## InGaS2 in P-6m2, No. 187
rev-vdW-DF2 results
heat of formation: -0.59 eV atom⁻¹

## NaVTeO6 in P21, No. 4
r2SCAN meta-GGA results
heat of formation: -1.73 eV atom⁻¹

## Fe2NiGa in P4/nmm, No. 129
DFT (PBE) results
heat of formation: -0.20 eV atom⁻¹

## NiSiSe in Pca21, No. 29
DFT (PBE) results
heat of formation: -0.32 eV atom⁻¹

## LiNiFeF6 in P42nm, No. 102
r2SCAN+U results
heat of formation: -2.66 eV atom⁻¹

## Cs2Sn2S5 in R3, No. 146
r2SCAN+rVV10 results
heat of formation: -0.89 eV atom⁻¹

## Ti2TaC2 in C2/m, No. 12
r2SCAN meta-GGA results
heat of formation: -0.87 eV atom⁻¹

## YBiCr2O8 in F222
r2SCAN+U results
heat of formation: -2.21 eV atom⁻¹